DFT results

| Compound | Space group | Theory | Result |
|---|---|---|---|
| CsCl-type GaRu | - | phonons alone in r²SCAN, at 300 K | r2SCAN electron mean free path at 300 K, including any spin-orbit correction 6.0 nm; ρ_ph(300 K) from r2SCAN with any SOC correction 10.50 micro-ohm cm |
| MAX-phase InNZr2 | - | phonons alone in r²SCAN, at 300 K | r2SCAN electron mean free path at 300 K, including any spin-orbit correction 6.5 nm; resistivity due to electron-phonon scattering at 300 K 30.89 micro-ohm cm |
| eta-Hf3N2 | R-3m | the Boltzmann equation for a metal (on r²SCAN's electron-phonon coupling, with PBEsol's spin-orbit correction) | r2SCAN electron mean free path at 300 K, including any spin-orbit correction 7.3 nm; ρ_ph(300 K) from r2SCAN with any SOC correction 30.89 micro-ohm cm; electrical resistivity of a square nanowire 8 nm wide at 300 K (r2SCAN, with any SOC correction) 40.3 micro-ohm cm; electron transport relaxation time τ_tr at 300 K (Drude model, r2SCAN, incl. any SOC correction) 13.0 fs; resistivity anisotropy ρ_max/ρ_min (r2SCAN, with any spin-orbit correction) 1.76; electrical resistivity due to phonon scattering at 300 K in the direction of highest conductivity (r²SCAN plus any spin-orbit coupling correction) 22.01 micro-ohm cm |
| MoTa3 | Immm | the Boltzmann equation for a metal (on r²SCAN's electron-phonon coupling, with PBEsol's spin-orbit correction) | r2SCAN electron mean free path at 300 K, including any spin-orbit correction 5.6 nm; ρ_ph(300 K) from r2SCAN with any SOC correction 15.69 micro-ohm cm; electrical resistivity of a square nanowire 8 nm wide at 300 K (r2SCAN, with any SOC correction) 16.3 micro-ohm cm; electron transport relaxation time τ_tr at 300 K (Drude model, r2SCAN, incl. any SOC correction) 8.6 fs; ρ_max/ρ_min over crystal directions 2.56; e-ph-limited resistivity at 300 K, minimised over current direction 10.59 micro-ohm cm |
| LiSn4Se5 | I4/m | the Boltzmann equation for a metal (on r²SCAN's electron-phonon coupling, with PBEsol's spin-orbit correction) | r2SCAN electron mean free path at 300 K, including any spin-orbit correction 2.7 nm; ρ_ph(300 K) from r2SCAN with any SOC correction 110.96 micro-ohm cm; electrical resistivity of a square nanowire 8 nm wide at 300 K (r2SCAN, with any SOC correction) 88.3 micro-ohm cm; electron momentum relaxation time at 300 K (Drude model) 4.0 fs; resistivity anisotropy ρ_max/ρ_min (r2SCAN, with any spin-orbit correction) 2.16; electrical resistivity due to phonon scattering at 300 K in the direction of highest conductivity (r²SCAN plus any spin-orbit coupling correction) 71.25 micro-ohm cm |
| BeGeLu | P-6m2 | the Boltzmann equation for a metal (on r²SCAN's electron-phonon coupling, with PBEsol's spin-orbit correction) | r2SCAN electron mean free path at 300 K, including any spin-orbit correction 9.4 nm; resistivity due to electron-phonon scattering at 300 K 16.05 micro-ohm cm; electrical resistivity of a square nanowire 8 nm wide at 300 K (r2SCAN, with any SOC correction) 29.2 micro-ohm cm; electron transport relaxation time τ_tr at 300 K (Drude model, r2SCAN, incl. any SOC correction) 12.5 fs; resistivity anisotropy ρ_max/ρ_min (r2SCAN, with any spin-orbit correction) 1.24; electrical resistivity due to phonon scattering at 300 K in the direction of highest conductivity (r²SCAN plus any spin-orbit coupling correction) 15.00 micro-ohm cm |
| Ga2Mg3Y | Immm | phonons alone in r²SCAN, at 300 K | r2SCAN electron mean free path at 300 K, including any spin-orbit correction 5.6 nm; resistivity due to electron-phonon scattering at 300 K 79.41 micro-ohm cm |
| CSiV3 | Cmcm | phonons alone in r²SCAN, at 300 K | r2SCAN electron mean free path at 300 K, including any spin-orbit correction 3.4 nm; ρ_ph(300 K) from r2SCAN with any SOC correction 48.94 micro-ohm cm |
| ReTa2 | P-3m1 | the Boltzmann equation for a metal (on r²SCAN's electron-phonon coupling, with PBEsol's spin-orbit correction) | r2SCAN electron mean free path at 300 K, including any spin-orbit correction 15.1 nm; resistivity due to electron-phonon scattering at 300 K 6.88 micro-ohm cm; electrical resistivity of a square nanowire 8 nm wide at 300 K (r2SCAN, with any SOC correction) 17.9 micro-ohm cm; electron transport relaxation time τ_tr at 300 K (Drude model, r2SCAN, incl. any SOC correction) 18.1 fs; resistivity anisotropy ρ_max/ρ_min (r2SCAN, with any spin-orbit correction) 1.10; electrical resistivity due to phonon scattering at 300 K in the direction of highest conductivity (r²SCAN plus any spin-orbit coupling correction) 6.67 micro-ohm cm |
| BCMo2 | Cmcm | phonons alone in r²SCAN, at 300 K | r2SCAN electron mean free path at 300 K, including any spin-orbit correction 3.9 nm; ρ_ph(300 K) from r2SCAN with any SOC correction 42.68 micro-ohm cm |
| Al5Ni2Zr | I4/mmm | phonons alone in r²SCAN, at 300 K | r2SCAN electron mean free path at 300 K, including any spin-orbit correction 13.9 nm; ρ_ph(300 K) from r2SCAN with any SOC correction 13.62 micro-ohm cm |
| Sn5Te6 | C2/m | the Boltzmann equation for a metal (on r²SCAN's electron-phonon coupling, with PBEsol's spin-orbit correction) | r2SCAN electron mean free path at 300 K, including any spin-orbit correction 3.1 nm; ρ_ph(300 K) from r2SCAN with any SOC correction 142.70 micro-ohm cm; electrical resistivity of a square nanowire 8 nm wide at 300 K (r2SCAN, with any SOC correction) 177.1 micro-ohm cm; electron momentum relaxation time at 300 K (Drude model) 5.85 fs; resistivity anisotropy ρ_max/ρ_min (r2SCAN, with any spin-orbit correction) 1.18; electrical resistivity due to phonon scattering at 300 K in the direction of highest conductivity (r²SCAN plus any spin-orbit coupling correction) 132.40 micro-ohm cm |
| C2Nb2Ta | R-3m | the Boltzmann equation for a metal (on r²SCAN's electron-phonon coupling, with PBEsol's spin-orbit correction) | r2SCAN electron mean free path at 300 K, including any spin-orbit correction 8.2 nm; ρ_ph(300 K) from r2SCAN with any SOC correction 16.43 micro-ohm cm; electrical resistivity of a square nanowire 8 nm wide at 300 K (r2SCAN, with any SOC correction) 25.6 micro-ohm cm; electron momentum relaxation time at 300 K (Drude model) 11.8 fs; resistivity anisotropy ρ_max/ρ_min (r2SCAN, with any spin-orbit correction) 1.68; electrical resistivity due to phonon scattering at 300 K in the direction of highest conductivity (r²SCAN plus any spin-orbit coupling correction) 12.00 micro-ohm cm |
| AsNiRh | P4/nmm | phonons alone in r²SCAN, at 300 K | r2SCAN electron mean free path at 300 K, including any spin-orbit correction 22.5 nm; ρ_ph(300 K) from r2SCAN with any SOC correction 13.54 micro-ohm cm |
| N4Sc4Zr | I4/m | phonons alone in r²SCAN, at 300 K | r2SCAN electron mean free path at 300 K, including any spin-orbit correction 8.7 nm; resistivity due to electron-phonon scattering at 300 K 27.09 micro-ohm cm |
| Pd3Ag4 | Immm | phonons alone in r²SCAN, at 300 K | r2SCAN electron mean free path at 300 K, including any spin-orbit correction 57.2 nm; resistivity due to electron-phonon scattering at 300 K 2.43 micro-ohm cm |
| MgN5Zr4 | I4/m | phonons alone in r²SCAN, at 300 K | r2SCAN electron mean free path at 300 K, including any spin-orbit correction 7.1 nm; ρ_ph(300 K) from r2SCAN with any SOC correction 18.76 micro-ohm cm |
| PtSbTe | P213 | the Boltzmann equation for a metal (on r²SCAN's electron-phonon coupling, with PBEsol's spin-orbit correction) | r2SCAN electron mean free path at 300 K, including any spin-orbit correction 6.1 nm; ρ_ph(300 K) from r2SCAN with any SOC correction 37.44 micro-ohm cm; electrical resistivity of a square nanowire 8 nm wide at 300 K (r2SCAN, with any SOC correction) 68.5 micro-ohm cm; electron transport relaxation time τ_tr at 300 K (Drude model, r2SCAN, incl. any SOC correction) 8.9 fs; ρ_max/ρ_min over crystal directions 1.00; e-ph-limited resistivity at 300 K, minimised over current direction 37.44 micro-ohm cm |
| SbSn4Te7 | P-3m1 | the Boltzmann equation for a metal (on r²SCAN's electron-phonon coupling, with PBEsol's spin-orbit correction) | r2SCAN electron mean free path at 300 K, including any spin-orbit correction 2.4 nm; ρ_ph(300 K) from r2SCAN with any SOC correction 166.37 micro-ohm cm; electrical resistivity of a square nanowire 8 nm wide at 300 K (r2SCAN, with any SOC correction) 142.0 micro-ohm cm; electron momentum relaxation time at 300 K (Drude model) 5.87 fs; resistivity anisotropy ρ_max/ρ_min (r2SCAN, with any spin-orbit correction) 2.83; electrical resistivity due to phonon scattering at 300 K in the direction of highest conductivity (r²SCAN plus any spin-orbit coupling correction) 130.53 micro-ohm cm |
| NRhZr3 | Cmcm | phonons alone in r²SCAN, at 300 K | r2SCAN electron mean free path at 300 K, including any spin-orbit correction 4.9 nm; ρ_ph(300 K) from r2SCAN with any SOC correction 44.31 micro-ohm cm |
| Pd3S2 | R32 | phonons alone in r²SCAN, at 300 K | r2SCAN electron mean free path at 300 K, including any spin-orbit correction 7.1 nm; resistivity due to electron-phonon scattering at 300 K 33.39 micro-ohm cm |
| InPdSm | P-62m | phonons alone in r²SCAN, at 300 K | r2SCAN electron mean free path at 300 K, including any spin-orbit correction 3.7 nm; ρ_ph(300 K) from r2SCAN with any SOC correction 68.70 micro-ohm cm |
| hcp Ti | - | phonons alone in r²SCAN, at 300 K | r2SCAN electron mean free path at 300 K, including any spin-orbit correction 2.8 nm; ρ_ph(300 K) from r2SCAN with any SOC correction 46.88 micro-ohm cm |
| NSiZr3 | Cmcm | phonons alone in r²SCAN, at 300 K | r2SCAN electron mean free path at 300 K, including any spin-orbit correction 6.1 nm; resistivity due to electron-phonon scattering at 300 K 32.08 micro-ohm cm |
| RhBe | Pm-3m | phonons alone in r²SCAN, at 300 K | r2SCAN electron mean free path at 300 K, including any spin-orbit correction 9.8 nm; resistivity due to electron-phonon scattering at 300 K 6.03 micro-ohm cm |
| Ta6C3N | R3 | the Boltzmann equation for a metal (on r²SCAN's electron-phonon coupling, with PBEsol's spin-orbit correction) | r2SCAN electron mean free path at 300 K, including any spin-orbit correction 2.6 nm; ρ_ph(300 K) from r2SCAN with any SOC correction 84.74 micro-ohm cm; electrical resistivity of a square nanowire 8 nm wide at 300 K (r2SCAN, with any SOC correction) 102.7 micro-ohm cm; electron momentum relaxation time at 300 K (Drude model) 6.21 fs; resistivity anisotropy ρ_max/ρ_min (r2SCAN, with any spin-orbit correction) 1.05; electrical resistivity due to phonon scattering at 300 K in the direction of highest conductivity (r²SCAN plus any spin-orbit coupling correction) 81.92 micro-ohm cm |
| Ca3TlN | Pm-3m | the Boltzmann equation for a metal (on r²SCAN's electron-phonon coupling, with PBEsol's spin-orbit correction) | r2SCAN electron mean free path at 300 K, including any spin-orbit correction 4.9 nm; resistivity due to electron-phonon scattering at 300 K 47.96 micro-ohm cm; electrical resistivity of a square nanowire 8 nm wide at 300 K (r2SCAN, with any SOC correction) 60.9 micro-ohm cm; electron transport relaxation time τ_tr at 300 K (Drude model, r2SCAN, incl. any SOC correction) 11.3 fs; resistivity anisotropy ρ_max/ρ_min (r2SCAN, with any spin-orbit correction) 1.00; electrical resistivity due to phonon scattering at 300 K in the direction of highest conductivity (r²SCAN plus any spin-orbit coupling correction) 47.96 micro-ohm cm |
| NSc2Zn | Cmcm | phonons alone in r²SCAN, at 300 K | r2SCAN electron mean free path at 300 K, including any spin-orbit correction 5.9 nm; ρ_ph(300 K) from r2SCAN with any SOC correction 40.70 micro-ohm cm |
| Ca2Ni2Zn | Immm | phonons alone in r²SCAN, at 300 K | r2SCAN electron mean free path at 300 K, including any spin-orbit correction 8.4 nm; ρ_ph(300 K) from r2SCAN with any SOC correction 16.95 micro-ohm cm |
| AsRh | Pnma | phonons alone in r²SCAN, at 300 K | r2SCAN electron mean free path at 300 K, including any spin-orbit correction 4.4 nm; ρ_ph(300 K) from r2SCAN with any SOC correction 54.42 micro-ohm cm |
| BeRh2Ti | Fm-3m | phonons alone in r²SCAN, at 300 K | r2SCAN electron mean free path at 300 K, including any spin-orbit correction 57.7 nm; ρ_ph(300 K) from r2SCAN with any SOC correction 10.22 micro-ohm cm |
| AuKSn | C2/m | the Boltzmann equation for a metal (on r²SCAN's electron-phonon coupling, with PBEsol's spin-orbit correction) | r2SCAN electron mean free path at 300 K, including any spin-orbit correction 6.2 nm; ρ_ph(300 K) from r2SCAN with any SOC correction 52.18 micro-ohm cm; electrical resistivity of a square nanowire 8 nm wide at 300 K (r2SCAN, with any SOC correction) 54.0 micro-ohm cm; electron momentum relaxation time at 300 K (Drude model) 8.4 fs; resistivity anisotropy ρ_max/ρ_min (r2SCAN, with any spin-orbit correction) 4.75; electrical resistivity due to phonon scattering at 300 K in the direction of highest conductivity (r²SCAN plus any spin-orbit coupling correction) 35.54 micro-ohm cm |